Calculated properties

diffusion of the substitutional W–Rh-vacancy pair along the Σ3 (111)[11̄0] STGB of CsCl-type RhAl | GGA-PBEsol (remark: not checked against measurements) | segregation energy relative to the same defect in bulk RhAl (negative = favourable) -0.87 eV